Calculated properties

[HSE06 on r²SCAN geometries] low-density amorphous InGaZnO4 (5.53 g/cm³), In atom (bonded to 6 O at 2.10 to 2.28 Å), defect-free, quenched sample 8 (remark: such values missed their lab check, which had only other elements; a learned potential made the glass): ¹¹⁵In quadrupole coupling C_Q (eQV_zz/h) = -137 MHz